First-principles data

| Compound | Symmetry | Method | Result |
|---|---|---|---|
| PuAc$_3$Rb$_3$O$_8$ | R$\bar{3}$m | r²SCAN+U | local magnetic moment on Pu 3.59 μ_B |
| MnCuTeO$_6$ | Pc | r²SCAN+U | local magnetic moment on Cu -0.78 μ_B; local magnetic moment on Mn 2.67 μ_B |